[r2SCAN+rVV10] SrCaSe2 (P4/nmm): B_0 = 50 GPa
[r2SCAN] Y2CoNiSi4 (Amm2): B_0 = 132 GPa